crystal; space group; case; method; remark; result
a shorted capacitor of tetragonal (P4mm) PbTiO3 (001) between RuO2-ended SrRuO3(001) electrodes; -; 17 cation planes thick, ending in PbO, cubic perovskite SrRuO3 strained to fit the film, abrupt single-domain model, with Ba in place of all the outermost cations at its top interface, polarized toward the top interface; TASK on r2SCAN+rVV10 geometries; "not checked against measurements; carriers spilled into the film in r2SCAN+rVV10, so barriers and fields reflect a pinned band edge, not the interface"; through-thickness electric field in the film (positive along P, negative against it) -5.0 MV/cm
ferroelectric orthorhombic hafnium dioxide; -; Li atom occupying a Hf lattice site (LiHf); G₀W₀@r2SCAN + r2SCAN relaxation energies; "a charge may not be stable; the host's gap may be too narrow; the carriers probably lie mostly on the host's atoms; not converged with the cell's size; not checked against measurements"; ε(0/+1) − E_v 1.21 eV
the gas-phase dissociative ionization e⁻ + SnMe4 → SnMe3⁺ + CH3 + 2 e⁻; -; -; ωB97M-V//ωB97X-D3(BJ); not checked against measurements; thermochemical reaction threshold ΔE(0 K) 9.30 eV
ruthenium aluminide (RuAl); Pm-3m; (2 -1 1) surface, unreconstructed, vicinal to Al-ended (100), second lowest-energy edge termination in PBEsol at midway chemical potentials, whose least coordinated atom is Al with 4 neighbours, with 1 more Al atom per period than the crystal and its terraces would have; LDA on rescaled PBEsol geometries; not checked against measurements; surface energy σ (chemical potentials midway between the pure elements' limits) 2.54 J m⁻²
amorphous SiO2 with 4.1 OH per nm²; -; "etch step (*O)Si(OH)3 + HF(g) → *OH + SiF(OH)3(g) (HF breaking the last Si-O back bond; once the site has reacted with 2 H2O), at the Si that starts bonded to O at 1.61, O at 1.61, O at 1.63 and O at 1.65 Å, whose 1.63 Å bond breaks, 1.45 nm² cell"; HSE06-D3(BJ)//r2SCAN+rVV10 with a CCSD(T) cluster correction; "not checked against measurements; one patch of a glass that a learned potential made; one site of one small amorphous model; the surface is metastable, as it has a lower form"; "binding energy of the reactant to the surface (negative if bound) -0.61 eV; reaction energy from separated reactants to separated products 0.34 eV; adsorbed product complex energy with respect to the isolated reactants -0.71 eV; desorption energy E_des of the volatile product 1.06 eV"
amorphous In-Ga-Zn-O (In:Ga:Zn = 2:2:1); -; "In atom (bonded to 6 O; 2.82 Å from the defect) at interstitial H (charge -1; as a hydroxyl; nearest metals Zn at 2.5 Å, Ga at 2.5 Å, In at 2.8 Å, Zn at 2.8 Å and In at 3.0 Å)"; r2SCAN; "not checked against measurements; a learned potential made the glass; metals trap two of the electrons, and in HSE06 such forms are almost never as stable as charge +1; without the cell's charged background, about 0.2 eV higher per unit of positive charge; with the core hole its sign may differ"; "initial-state In 1s core-level binding energy shift relative to the In average in the defect-free film -0.09 eV; initial-state In 1s core-level shift (CLS) from the same atom's binding energy in the pristine structure 0.10 eV"
[MoO2Cl2(H2O)2] (solvent: water); -; six-coordinate, distorted octahedral, singlet spin state; B3LYP-D4/C-PCM with no outer waters; -; "internuclear distance between the most positively charged H and the O bonded to it 0.972 Å; zero-point vibrational energy 151.1 kJ/mol; coordination number of Mo 6"
H3PO4-promoted Si–N hydrolysis of the silicon nitride model cluster Si(NHSiH3)2(NH2)-NHSiH3 in water; -; 1 M etchant, 3 more waters treated explicitly, associative channel, distinct from the lowest-lying path found; ωB97M-V/SMD//B3LYP-D4; "this method missed its lab check; ωB97M-V's Si-N barriers are far below those from measured etch rates"; Δ‡G at 25 °C (greatest increase from the reactants or any preceding local minimum) 33.6 kJ/mol
amorphous InGaZnO4 with a low mass density of 4.75 g cm⁻³; -; "O atom (bonded to 1 In and 3 Zn; 3.35 Å from the defect) at interstitial H (charge +1; as a hydroxyl; nearest metals Zn at 2.5 Å, In at 2.6 Å, Zn at 2.6 Å, In at 2.8 Å and In at 3.0 Å)"; HSE06 on r2SCAN geometries; "such values missed their lab check; a learned potential made the glass"; C_Q (e²qQ/h) of ¹⁷O -3.20 MHz
amorphous Si3N4 with 4.3×10¹⁴ cm⁻² NH2 and 4.3×10¹⁴ cm⁻² NH; -; "MoO2Cl2 adsorbed on a full inhibitor layer of butyltrihydroxysilane (bound by Si(nBu)(OH)3 + NH2* → SiC4H11O3* + NH3; 3.4 per nm²), less one molecule per cell,, supercell area 1.16 nm², p_gas = 10 Pa"; transition-state theory on ωB97M-V//r2SCAN+rVV10; "not checked against measurements; one patch of a glass that a learned potential made; the reference layer relaxed to a lower form; the slab has a lower form; with estimated vibrations"; common logarithm of the fraction of sites occupied by the intact molecule at equilibrium at 400 °C, disregarding reactions -3.8
Si2ON2; Cmc21; Zr on Si's site; r2SCAN; -; "distance between Zr and its nearest neighbor O in the +1 charge state 1.99 Å; off-centre displacement of the Zr atom at charge +1 0.29 Å; distance between Zr and its nearest neighbor O in the 0 charge state 1.94 Å; off-centre displacement of the Zr atom at charge 0 0.23 Å; distance between Zr and its nearest neighbor O in the -2 charge state 1.96 Å; off-centre displacement of the Zr atom at charge -2 0.57 Å"
zinc-blende SiGe; F-43m; Se on Si's site, an ordered alloy, net spin 1 μB at charge +1 and 0 μB at charge 0; DD-r2SCAN; such values missed their lab check; "emission FWHM at 0 K for electron capture in charge state +1 0.06 eV; full width at half maximum of the emission band at 0 K for hole capture at charge 0 0.06 eV"